{"formula": "NaTaF₆ (sodium hexafluorotantalate)", "sg": "Fm3̄m", "case": "(111) in-plane biaxial strain of +1%", "xc": "HSE06", "calculated smallest direct gap [eV]": 8.593, "energy relative to the unstrained cell [meV/atom]": 0.056, "mean in-plane stress, positive in tension [GPa]": 0.219}
{"formula": "Pb₃Zn₃Se₄Te₂", "sg": "P3m1", "xc": "M06", "calculated smallest direct gap [eV]": 1.689}